Calculated properties

With DD-r²SCAN, we obtain for the Ca_Al-C_Al complex in alpha-aluminum(III) oxide (#167) (global-minimum configuration found for each charge state) (remark: the supercell may bias an open shell's anisotropy; not checked against measurements) a strain derivative of the defect formation energy, dE_f/dε, for biaxial tension in the (001) plane, q = -1, EF at the VBM of -588 meV/%, a rate of change of the formation energy with uniaxial-stress tensile strain along [100], q = -1, Fermi energy at the valence band edge, lowest value over orientations of -295 meV/% and a formation energy change per unit tensile strain under [100] uniaxial stress, highest value over orientations, q = -1, EF at the valence band maximum of -164 meV/%. Calculations on Zn on Ga's site next to interstitial Li in β-Ga2O3 (C2/m) (in its lowest form at each charge) with HSE06 (remark: the supercell may bias an open shell's anisotropy; not checked against measurements) yield a strain derivative of the defect formation energy, dE_f/dε, for biaxial tension in the (001) plane, q = +1, EF at the VBM of -246 meV/% and a linear coefficient of E_f(ε) for uniaxial stress in the [100] direction, ε > 0 in tension, charge state +1, εF at the VBM of -142 meV/%. With HSE06, we obtain for C on Si's site next to Ge on Si's site in beta-Si3N4 (P63/m) (in its lowest form at each charge) (remark: the supercell may bias an open shell's anisotropy; not checked against measurements) a strain derivative of the defect formation energy, dE_f/dε, for biaxial tension in the (001) plane, q = -1, EF at the VBM of 145 meV/%, a rate of change of the formation energy with uniaxial-stress tensile strain along [100], q = -1, Fermi energy at the valence band edge, lowest value over orientations of 20 meV/% and a formation energy change per unit tensile strain under [100] uniaxial stress, highest value over orientations, q = -1, EF at the valence band maximum of 80 meV/%. Calculations on the N_O-Mg_Zr complex in baddeleyite (zirconium(IV) oxide) (global-minimum configuration found for each charge state) with HSE06 (remark: the supercell may bias an open shell's anisotropy; not checked against measurements) yield a strain derivative of the defect formation energy, dE_f/dε, for biaxial tension in the (001) plane, q = +2, EF at the VBM of -79 meV/% and a linear coefficient of E_f(ε) for uniaxial stress in the [100] direction, ε > 0 in tension, charge state +2, εF at the VBM of -22 meV/%. With HSEsol, we obtain for the F_O-B_Si complex in hafnon (hafnium(IV) silicate) (global-minimum configuration found for each charge state) (remark: the supercell may bias an open shell's anisotropy; not checked against measurements) a strain derivative of the defect formation energy, dE_f/dε, for biaxial tension in the (001) plane, q = +1, EF at the VBM of 27 meV/%, a rate of change of the formation energy with uniaxial-stress tensile strain along [100], q = +1, Fermi energy at the valence band edge, lowest value over orientations of -29 meV/% and a formation energy change per unit tensile strain under [100] uniaxial stress, highest value over orientations, q = +1, EF at the valence band maximum of 55 meV/%. Calculations on Al on Ge's site next to Y on Ge's site in alpha-quartz GeO2 (P3121) (in its lowest form at each charge) with HSEsol (remark: the supercell may bias an open shell's anisotropy; not checked against measurements) yield a strain derivative of the defect formation energy, dE_f/dε, for biaxial tension in the (001) plane, q = -1, EF at the VBM of -97 meV/%, a rate of change of the formation energy with uniaxial-stress tensile strain along [100], q = -1, Fermi energy at the valence band edge, lowest value over orientations of -63 meV/% and a formation energy change per unit tensile strain under [100] uniaxial stress, highest value over orientations, q = -1, EF at the valence band maximum of -4 meV/%. Calculations on the Ti_Mg-Na_Mg complex in MgO (magnesium monoxide) (global-minimum configuration found for each charge state) with HSE06 (remark: the supercell may bias an open shell's anisotropy; not checked against measurements) yield a minimum dE_f/dε over defect orientations for biaxial tensile strain in the (001) plane, q = -1, EF at the VBM of -142 meV/%, an upper bound over defect orientations of the formation energy change per unit tensile biaxial strain in the (001) plane, charge -1, Fermi level at VBM of -104 meV/%, a rate of change of the formation energy with uniaxial-stress tensile strain along [110], q = -1, Fermi energy at the valence band edge, lowest value over orientations of -68 meV/% and a formation energy change per unit tensile strain under [110] uniaxial stress, highest value over orientations, q = -1, EF at the valence band maximum of -47 meV/%. With DD-r²SCAN, we obtain for the H_i-Y_Hf complex in monoclinic hafnium(IV) oxide (#14) (global-minimum configuration found for each charge state) (remark: the supercell may bias an open shell's anisotropy; not checked against measurements) a strain derivative of the defect formation energy, dE_f/dε, for biaxial tension in the (001) plane, q = +1, EF at the VBM of -186 meV/% and a linear coefficient of E_f(ε) for uniaxial stress in the [100] direction, ε > 0 in tension, charge state +1, εF at the VBM of -32 meV/%.